## the reaction Ni(Me-amd)2(g) + 2 Al(CH3)3(g) → Ni(s) + 2 Al(Me-amd)(CH3)2(g) + 1/3 C2H2(g) + 4/3 CH4(g), Me-amd: N,N'-dimethylacetamidinate
optB88-vdW//rev-vdW-DF2 results
remark: this method missed its lab check, putting depositions too far uphill
electronic energy change of the reaction, ΔE: -3.79 eV
ΔG at 200 °C with each gas at 1 bar: -3.97 eV
ΔG at 300 °C with each gas at 1 bar: -4.01 eV
ΔG at 400 °C with each gas at 1 bar: -4.06 eV

## diamond-cubic Ge (Fd-3m), Ti on Ge's site, with the pure elements as reservoirs
HSE06 results
remark: an unsure finite-size correction; a hybrid suits this metal reservoir poorly; not checked against measurements
defect formation energy E^f for a mid-gap Fermi level: 1.53 eV
thermodynamically stable charge state at EF = E_VBM + Eg/2: 0.00 e
energy of formation for net charge 0 with the electron chemical potential at the VBM: 1.53 eV

## Σ5 (670)//(9-20) asymmetric [001] tilt boundary in fcc Ir
r2SCAN results
remark: not checked against measurements
work of decohesion to relaxed, pristine free surfaces: 4.70 J m-2
perfect-crystal cleavage energy for the planes of the boundary: 6.52 J m-2

## a-InGaZnO (In:Ga:Zn = 1:4:1), O atom (neighbours Zn at 1.98 Å (which has 4 O), Zn at 1.98 Å (5 O), Ga at 2.13 Å (5 O), In at 2.24 Å (5 O); 3.35 Å from the defect) at an O vacancy (charge +1; the missing O was bonded to 1 In, 1 Ga and 1 Zn; nearest metals Ga at 1.7 Å, In at 2.0 Å, Zn at 2.5 Å, Ga at 3.2 Å and Ga at 3.5 Å)
LAK on r2SCAN geometries results
remark: a learned potential made the glass; this form is never the stable one in HSE06
s-projected atomic spin population (PAW sphere): 0.005 electrons
p spin population ρp inside the atom's PAW sphere: 0.064 electrons

## CH3F* on the Ni-terminated δ-Ni2Si(100) surface (axes b < a < c)
rev-vdW-DF2 results
nearest-neighbour F_ads–Ni_surf distance: 2.19 Å
intra-adsorbate C–H bond length: 1.10 Å
intra-adsorbate C–F bond length: 1.43 Å

## 4H-silicon carbide, K dopant on a C site, on the 2b site with 4 Si neighbours at a mean 1.88 Å, with the pure elements as reservoirs
HSE06 results
remark: a lower state may be missing; an unsure finite-size correction; not checked against measurements
energy of formation for net charge +5 with the electron chemical potential at the VBM: 6.31 eV

## amorphous SiO2 with 4.1 OH/nm², butanoic acid adsorbed, 1.45 nm² cell, gas at 10 Pa
transition-state theory on ωB97M-V//r2SCAN+rVV10 results
remark: not checked against measurements; one patch of a glass that a learned potential made; the slab has a lower form
log10 of the equilibrium fractional coverage by the intact molecule at 250 °C, ignoring reactions: -2.5

## the gas-phase dissociative ionization e⁻ + Al(NEt2)2 → Al(NEt2)⁺ + NEt2 + 2 e⁻
ωB97M-V//ωB97X-D3(BJ) results
remark: not checked against measurements
0 K thermochemical limit for the reaction: 9.44 eV